First-principles data

PBEsol predicts that Pd3Ni3GeSi2 (P-6) has a volume of 12.6 Å³ per atom.